revPBE gives a (10-10) film of TiReSi (about 8 Å thick (on the ordered crystal's own axes)) a vacuum work function of 4.4 eV.
PBEsol gives a (010)-cut slab of Sc2Pt3Si2 (about 9 Å thick) a vacuum work function of 3.8 eV.